Computed values

* freestanding Hf0.5Zr0.5O2 membrane with (010) faces and 6 cation layers, derived from the monoclinic P21/c polymorph, interleaved Hf and Zr planes, each face modified by 2 replacement(s) of one O with 2 F per 27 Å² cell: HSE06 on r2SCAN+rVV10 geometries (remark: not checked against measurements; the k-mesh can miss a band edge) Eea relative to the bulk conduction-band edge (mean of both sides) 4.54 eV
* isolated slab with 6 metal-atom layers built from bulk ferroelectric Pca21 HfO2 in the (001) orientation, polarization axis c, -3% applied biaxial strain, 1 OH⁻ bound to the positively poled surface and as many H⁺ to the negatively poled one per 25 Å² cell: HSE06 on r2SCAN+rVV10 geometries (remark: not checked against measurements; sensitive to the arrangement of H; the k-mesh can miss a band edge) electron affinity (EA) based on the bulk conduction band edge, on the face with positive polarisation charge 1.47 eV, bulk-referenced electron affinity (negative polarization face) 2.00 eV
* a free-standing (111) film of 5 cation layers cut from monoclinic (P21/c) ZrO2, at -3% biaxial strain, bare: r2SCAN+rVV10 (remark: not checked against measurements; the k-mesh can miss a band edge) Eea relative to the bulk conduction-band edge (mean of both sides) 3.00 eV